Computed values

Hf₀.₅Zr₀.₅O₂:Sn (Pca2₁, Sn on 6.25% of cation sites), stress-free, one quasi-random Hf15Zr15Sn2O64 cell, uniform polarization reversal through the tetragonal structure by r2SCAN+rVV10 (remark: this method missed its lab check; real films switch at far lower fields) -> intrinsic coercive field from the path's steepest slope (forward) 14.5 MV/cm, intrinsic coercive field from the path's steepest slope (backward) 14.4 MV/cm